Simulation summary

With r2SCAN, we obtain for interstitial Ta in luzonite Ga3AlAs4 in P-43m (an ordered alloy) a QTAIM charge of the Ta atom with the defect in the +2 charge state of 1.00 e, a QTAIM charge of the Ta atom with the defect in the +1 charge state of 0.88 e, a QTAIM charge of the Ta atom with the defect in the 0 charge state of 0.70 e and a QTAIM charge of the Ta atom with the defect in the -1 charge state of 0.60 e.